Within r2SCAN, Cs2KAlCl6 (Fm-3m, #225) is found to have a volume of 30.1 Å³/atom.